Computed values

With transition-state theory on r2SCAN+rVV10, we obtain for the ligand transfer F* + SOCl2 → Cl* + SOFCl, which hands Cl to a top Hf atom (originally bonded to 5 F and 1 O) on amorphous HfO2 with 6.7 F per nm² (1.19 nm² cell) (remark: this method missed its lab check on barriers; a higher saddle may lie on the way; a lower path may exist; one patch of a glass that a learned potential made; the barrier may be largely the molecule's release from another site; the surface is metastable, as it has a lower form) a lg(r/s⁻¹) per free surface site at 150 °C, starting from the gas at a pressure of 1 Torr of -3.9, a lg(r/s⁻¹) per free surface site at 250 °C, starting from the gas at a pressure of 1 Torr of -3.0, a lg(r/s⁻¹) per free surface site at 350 °C, starting from the gas at a pressure of 1 Torr of -2.3, a log10 k (k in s⁻¹) at 150 °C, starting from the adsorbed state of -2.2, a log10 k (k in s⁻¹) at 250 °C, starting from the adsorbed state of 0.6 and a log10 k (k in s⁻¹) at 350 °C, starting from the adsorbed state of 2.6.

Calculations on a single gas-phase pair of neutral K and Kr atoms (spin treatment: unrestricted, state: lowest found) with scalar-relativistic Hartree-Fock (remark: unlike r2SCAN's) yield an excess of α over β electrons at an interatomic distance of 0.9 Å of 3.